Computed values

r²SCAN gives an ordered alloy with boron at a site fraction x = 1/8 on the aluminum sublattice of aluminum nitride (P6₃mc, hexagonal) (B4 parent lattice, cell formula Al₇BN₈, cell symmetry P3m1, total charge 0, shear plane (101̄0), shear direction [1̄21̄0], all other stresses zero) (remark: not checked against measurements; the functionals may not fail in the same way; earlier instabilities weren't tested) a change in ideal shear strength relative to the pure host of -23.9 %.